Calculated properties

Lu5NaS8 [C2/m] / r²SCAN / density: 5.87 g/cm³ / energy above competing phases: 27 meV/atom / cohesive energy: 5.55 eV/atom
CoK2SiO4 [I-4] / r²SCAN / density: 3.33 g/cm³ / energy above competing phases: 6 meV/atom / cohesive energy: 5.00 eV/atom
Ti4NiBi2 [I4/mcm] / GGA-PBE / density: 8.10 g/cm³ / energy above competing phases: -57 meV/atom / cohesive energy: 4.72 eV/atom / states at Fermi level: 1.15 per eV per atom
InS (indium(II) sulfide) [C2/m] / GGA-PBE / density: 4.33 g/cm³ / cohesive energy: 3.21 eV/atom; vs measured: InS (Pnnm): density = 5.18 g/cm³
HfTlCsF6 [P-3] / r²SCAN / density: 6.27 g/cm³ / energy above competing phases: 13 meV/atom / cohesive energy: 5.03 eV/atom
Ni5Eu [P6/mmm] / r²SCAN / density: 9.02 g/cm³; vs measured: density = 8.96 g/cm³ (CaCu5 type, X-ray density from lattice constants)
TiH (titanium monohydride) [Fm-3m] / GGA-PBE / density: 4.04 g/cm³ / energy above competing phases: 51 meV/atom / cohesive energy: 4.10 eV/atom / states at Fermi level: 1.00 per eV per atom
BiBr2Cl [Imma] / GGA-PBE / density: 3.30 g/cm³ / energy above competing phases: 59 meV/atom / cohesive energy: 2.48 eV/atom
Tl4V2O7 (thallium pyrovanadate) [P-3m1] / r²SCAN+rVV10 / density: 7.45 g/cm³ / energy above competing phases: -22 meV/atom / cohesive energy: 4.90 eV/atom; vs measured: Tl4V2O7 (phase not stated): density = 8.21 g/cm³ (292 K)
LiAlO2 (lithium metaaluminate) [C2/m] / r²SCAN / density: 3.55 g/cm³ / cohesive energy: 5.61 eV/atom; vs measured: LiAlO2 (γ, P41212): density = 2.55 g/cm³
BaXeF8 [P1] / r²SCAN / density: 4.55 g/cm³ / cohesive energy: 2.66 eV/atom
Li2TiSiO5 [P-1] / r²SCAN / density: 2.95 g/cm³ / cohesive energy: 5.86 eV/atom
BaNaPO4 [P3m1] / GGA-PBE / density: 4.14 g/cm³ / energy above competing phases: -8 meV/atom / cohesive energy: 5.32 eV/atom; vs measured: BaNaPO4 (phase not stated): density = 4.27 g/cm³ (Eu-doped)
TlFeO3 [Pnma] / r²SCAN / density: 9.00 g/cm³ / energy above competing phases: 45 meV/atom / cohesive energy: 4.24 eV/atom
OsNbTa [Amm2] / r²SCAN / density: 15.32 g/cm³ / energy above competing phases: 55 meV/atom / cohesive energy: 7.81 eV/atom / states at Fermi level: 0.65 per eV per atom
Sb2O3 (diantimony trioxide) [Cmc21] / GGA-PBE / density: 4.64 g/cm³ / energy above competing phases: 5 meV/atom / cohesive energy: 4.23 eV/atom; vs measured: Sb2O3 (phase not stated): density = 5.5 g/cm³ (specific gravity, commercial pigment or extender grade), cohesive energy = 4.14 eV per atom (heats of formation)